When tin ditelluride in P3̄m1, No. 164 is calculated with DFT (LDA), the lowest optical phonon at the zone centre (negative if imaginary) is 106.7 cm⁻¹.
When Al₄RhScSn in P4/mmm, No. 123 (-0.5% biaxial strain in the (100) plane) is calculated with SevenNet-l3i5 (machine-learned potential), the energy relative to the unstrained cell is 0.450 meV/atom and the mean in-plane stress, positive in tension is -0.817 GPa.
We ran DFT-PBEsol on CrGeTa in P6̄2m, No. 189 and found that its density of states within about 0.2 eV of the Fermi level is 0.556 states/eV per atom.
We ran DFT (r2SCAN) on AgIn8Bi2 in C2/m (-3.6% biaxial strain in the (100) plane, other dimensions held) and found that its density of states within about 0.4 eV of the Fermi level is 0.417 states/eV per atom.